Formula & Case & Method & Remark & IR band intensity per simulation cell (electric field along the surface normal) [km/mol] \\
\hline
hydroxylated (101) face of α-cristobalite SiO2 with 4.9 OH nm⁻² present as single silanols & band of the Si-O stretch of OH bonded to Si (one mode per cell) at the reacting site after the step O-H* + Ru(EtCp)(dmpd) → O-Ru(EtCp)* + Hdmpd (dmpd = 2,4-dimethylpentadienyl), 1.6 nm² cell & rev-vdW-DF2 & not checked against measurements; the product may have lower forms & 45 \\
H-terminated Si(111) (one H per surface Si atom) & band of the symmetric Si-C stretch of CH3 bonded to Si (mixed with the bend of SiH bonded to three Si; one mode per cell) at the reacting site after the step Si-H* + SiMe3(NMe2) → Si-SiMe3* + HNMe2, 1.2 nm² cell & r²SCAN+rVV10 & not checked against measurements; the product may have lower forms & 3.5 \\
hydroxylated (-111) face of monoclinic-phase HfO2 with singly coordinated OH at 2.3 nm⁻² and bridging OH at 2.3 nm⁻² & band of the O-H stretch of hydrogen-bonded OH bonded to two Hf (2 modes per cell) at the reacting site before the step O-H* + MoOCl4 → O-MoOCl3* + HCl, 1.3 nm² cell & rev-vdW-DF2 & not checked against measurements; other bonds also changed, which the equation doesn't show & 74 \\
β-phase Si3N4 (0001) surface with areal densities of 6.0 NH2/nm² and 6.0 NH/nm² & band of the Hf-N stretch of NH2 bonded to Hf and N (mixed with the symmetric Hf-N stretch of NH2 bonded to Hf and Si; one mode per cell) at the reacting site after the step N-HfCl3* + N2H4 → N-HfCl2(NHNH2)* + HCl (earlier: HfCl4 binds at N-H and loses Cl as HCl), 1.5 nm² cell & DFT (PBEsol) & not checked against measurements; the product may have lower forms; less sure, as it couples to atoms that were held & 0.6 \\